compound; symmetry; theory; change in relaxed volume from rev-vdW-DF2's [%]
fcc Ir; Fm-3m; r2SCAN+rVV10; -1.9